OsAl in #221, isolated [100] wire in vacuum, 0.83 nm in diameter,, longitudinal transport at 300 K, one 12-atom Al6Os6 unit per period by PBEsol on rescaled r²SCAN geometries (remark: not checked against measurements; functionals differ widely on its moments; its moments gain little, and may vanish with more k-points) => ballistic conductance (Fermi level shifted by -0.2 eV) 9.13 G₀, ballistic conductance (Fermi level shifted by -0.1 eV) 10.6 G₀, ballistic conductance (Fermi level shifted by +0.1 eV) 8.26 G₀, ballistic conductance (Fermi level shifted by +0.2 eV) 7.48 G₀